Simulation summary

Compound & Symmetry & Theory & Remark & Result \\
\hline
Au (111)/YF3 (001) & - & r2SCAN+rVV10 & - & interlayer distance at the interface 2.46 Å \\
tetragonal Sn (101)/hexagonal Ru2B3 (10-11) junction, lattice match 4 & - & r2SCAN+rVV10 & - & W_sep 2.49 J m⁻²; shortest interatomic distance across the interface 2.32 Å; Φ(film) − Φ(substrate) -0.643 eV \\
hexagonal Ti (10-10)/rhombohedral InBO3 (10-14) junction & - & r2SCAN+rVV10 & this method failed a lab check: work of separation & W_sep 3.45 J m⁻² \\
ordered Mg0.5Zn0.5Se & I-42d, #122 & an estimate of the branch point (r2SCAN) & - & charge neutrality level above the VBM 1.73 eV \\
Cu(Be) alloy at 450 K & - & DFT (r2SCAN) & - & ΔG_seg (bulk → GB) -0.412 eV; segregation energy at the most favorable site -0.595 eV; solute relaxation volume -2.80 Å^3 \\
NiSi2 (110)/WS2 monolayer & - & r2SCAN+rVV10 with HSE06 band edges & this method failed a lab check: a barrier's change between two contacts, against spectra & φ_Bn 0.975 eV; φ_Bp 1.09 eV \\
orthorhombic CaAg (111)/cubic CaO (100) junction & - & r2SCAN+rVV10 & this method failed a lab check: work of separation & W_sep 0.573 J m⁻² \\
AlxGa1−xSb (x = 0.625)/InxAl1−xSb (x = 0.1875) heterojunction, pseudomorphic on In0.1875Al0.8125Sb(001) & - & HSE06 with spin–orbit coupling & - & CBO (second layer − the first layer) 0.135 eV; VBO (first layer − the second layer) 0.152 eV; calculated energy gap of the first layer 1.20 eV; calculated energy gap of the second layer 1.48 eV \\
hexagonal HfB2 (0001)/cubic ScPd3 (111) junction, lattice match 4 & - & r2SCAN+rVV10 & - & W_sep 4.45 J m⁻²; shortest interatomic distance across the interface 2.58 Å; Φ(film) − Φ(substrate) 0.327 eV \\
hexagonal InGaO3 (11-20)/tetragonal ZnSnP2 (101) interface & - & r2SCAN+rVV10 with HSE06 band edges & - & VBO (film − the substrate) -2.57 eV; CBO (film − the substrate) -0.994 eV \\
cubic Rh (100)/cubic Sc2O3 (100) junction, lattice match 2 & - & r2SCAN+rVV10 & - & shortest interatomic distance across the interface 2.01 Å; interface dipole potential 0.483 eV \\
tetragonal TiAl3 (001)/monoclinic SrGa4O7 (110) junction, lattice match 2 & - & r2SCAN+rVV10 & this method failed a lab check: work of separation & W_sep 2.21 J m⁻² \\
I41/a BaMoO4(112) on Pnma Sb2S3(101), fit 3 & - & r2SCAN+rVV10 & - & W_sep 0.404 J m⁻²; shortest interatomic distance across the interface 2.04 Å; interface dipole potential -0.489 eV \\
InAs/InP1−xSbx (x = 0.375) heterojunction, pseudomorphic on InAs(110) & - & HSE06 with spin–orbit coupling & - & CBO (second layer − the first layer) 0.444 eV; VBO (first layer − the second layer) -0.198 eV; calculated energy gap of the first layer 0.300 eV; calculated energy gap of the second layer 0.546 eV \\
amorphous Al0.5Zn0.5O0.76N0.33 on GaN & - & DFT (r2SCAN) & a learned potential made the glass & density of the insulating layer 3.73 g cm⁻³; high-frequency dielectric constant of the insulator 3.44 \\
cubic Al (100)/orthorhombic BaZnOS (010) junction & - & r2SCAN+rVV10 & - & shortest interatomic distance across the interface 2.54 Å; interface dipole potential 0.922 eV \\
YAs/Cd2SeTe (001) interface & - & r2SCAN with HSE06 band edges & this method failed a lab check: a barrier's change between two contacts on one III–V crystal; this method failed a lab check: a barrier's change between two nitrides or other such compounds on Si or Ge & φ_Bn -0.198 eV; φ_Bp 1.29 eV \\
P63/mmc MoSe2(0001) on P42/mbc SeO2(100) & - & r2SCAN+rVV10 & - & W_sep 0.165 J m⁻²; shortest interatomic distance across the interface 2.93 Å; interface dipole potential 0.147 eV \\
cubic Nb (110)/orthorhombic Cu3Sn (100) junction & - & r2SCAN+rVV10 & - & W_sep 3.40 J m⁻²; shortest interatomic distance across the interface 2.59 Å; Φ(film) − Φ(substrate) -0.0584 eV \\
R-3m Bi2Te2Se(0001) on P63/mmc WSe2(0001) & - & r2SCAN+rVV10 & - & W_sep 0.263 J m⁻²; shortest interatomic distance across the interface 3.60 Å; interface dipole potential -0.00310 eV \\
hexagonal PtSb (10-11)/cubic BP (100) junction & - & r2SCAN+rVV10 & - & shortest interatomic distance across the interface 1.99 Å; interface dipole potential 0.244 eV \\
trigonal Mg4Nb2O9 (0001)/cubic RuTe2 (111) junction & - & r2SCAN+rVV10 & - & W_sep 0.529 J m⁻²; shortest interatomic distance across the interface 2.83 Å; interface dipole potential 0.00415 eV \\
1L-YOBr/1L-SnS & - & r2SCAN+rVV10 & - & interlayer binding energy 12.6 meV/Å^2; van der Waals gap 3.52 Å; interface dipole energy -0.144 eV \\
Fm-3m YN(100) on F-43m GaP(100) & - & r2SCAN+rVV10 with HSE06 band edges & - & VBO (film − the substrate) -0.511 eV; CBO (film − the substrate) -1.66 eV \\